Computed values

* La₂LiMoO₆ (P2₁/c, #14), neutral molybdenum-site vacancy, 40-atom cell: HSE (remark: doubtful: two programs disagree under PBEsol) largest on-site spin moment 0.782 μB
* CsMoO₃ (P2₁/m, #11), (110) face, 8.0 Å film: GGA-PBEsol largest on-site spin moment 0.900 μB
* double perovskite Ca₂O₆OsSc, (010) face, 11.2 Å film: HSE (remark: not the ground state) largest on-site spin moment 1.641 μB
* TaNbMoMn (P4mm), (110) surface, 6.6 Å film: MS0 largest on-site spin moment 3.370 μB
* rhombohedral CrLaO₃: vdW-DF2 largest on-site spin moment 2.484 μB; vs experiment: CrLaO3 (Pnma): ordered moment = 2.45 μB (for Cr, 4.2 K)
* INaNiO₆ (P312, #149), (11-20) face, 9.9 Å film: HISS largest on-site spin moment 0.835 μB
* YAB (Al₃B₄O₁₂Y) (R32, #155), germanium-for-boron substitution (site 1 of 2), 1 in 8: HSE (remark: doubtful: differences from other cells or methods may come from unequal k-meshes, smearings or other settings) largest on-site spin moment 0.141 μB
* S₅SeSn₂V (Cm, #8): r2SCAN+D3(BJ) largest on-site spin moment 1.244 μB
* AlCr (Fd-3m, #227), iron-for-chromium substitution, 1 in 16: r²SCAN (remark: doubtful) largest on-site spin moment 3.100 μB
* FHoO (R-3m, #166), (0001) face, 12.5 Å film: PBEsol+U largest on-site spin moment 3.939 μB
* CFeN₂ (P6₃/mmc, #194), (11-20) face, 4.6 Å film: HSE (remark: not the ground state) largest on-site spin moment 3.497 μB
* Cl₆Cs₂FeLi, (110) surface slab, about 14 Å thick, with F for the outermost Cl: GGA-PBEsol largest on-site spin moment 3.876 μB
* ErISe (Pmmn, #59), two-dimensional (2D) nanosheet, 1 layer: rVV10 (remark: not the ground state) largest on-site spin moment 2.778 μB, density of electronic states g(E) within roughly 0.2 eV on either side of the Fermi level 1.352 states/eV per atom, spin polarisation in the vicinity of the Fermi level -88.21 %
* Mn₂O₈SnSr₂ (C2/m, #12), (110) face, 15.5 Å film: HSE largest on-site spin moment 2.752 μB
* Br₂Cs₂F₂I₂Ru (Fmmm, #69): r2SCAN0 largest on-site spin moment 1.784 μB
* MnSe (I-4m2, #119): GGA-PBEsol largest on-site spin moment 4.013 μB